Calculations on the reaction cyclo[CCCHCHCH]* → CHCHCHCC* on Al-terminated RuAl(100) precovered with 5.6 Cl per nm² (1.07 nm² cell) with RPBE//rev-vdW-DF2 (remark: the surface itself rearranges; the search may have missed a lower arrangement of the layer) yield a reverse activation barrier from the adsorbed product of 0.61 eV.
Calculations on the reaction cyclo[CCCHCHCH]* → CCHCHCHC* on Mo(110) precovered with 10.7 O per nm² (1.12 nm² cell) with RPBE//rev-vdW-DF2 (remark: the layer rearranges into a higher form than its reference, and a lower one may exist; the layer has a lower arrangement that the search missed; the barrier may be far too high, as the path may not begin at the reactant's lowest pose) yield a reverse activation barrier from the adsorbed product of 1.06 eV.